Calculated properties

* In2LuAlSe6 (R3): r²SCAN average electron effective mass 0.14 m_e
* Ca2SeF2 (I4/mmm): GGA-PBEsol average electron effective mass 0.52 m_e
* Ti2Ir2BiSb (P-4m2): r²SCAN (remark: doubtful) average electron effective mass 0.71 m_e
* InAlRaBr6 (R3): rVV10 average electron effective mass 0.98 m_e
* Na5PS (P4/mmm): BEEF-vdW average electron effective mass 0.14 m_e
* SnSrBr6 (Fm-3m): GLLB-SC average electron effective mass 0.42 m_e
* PtCs2Cl2Br2 (Pmm2): TPSS (remark: doubtful) average electron effective mass 1.09 m_e
* SnLa2CaO6 (R3): DFT-LDA average electron effective mass 0.66 m_e